First-principles data

Crystal; Symmetry; Case; Functional; Computed band gap [eV]
Hf6Fe2CoN6; Fmmm; -; HSE06; 0.00
monoclinic Nb₂ZrTe₆; C2/m, #12; nanosheet, layer count 2; HSEsol; 0.00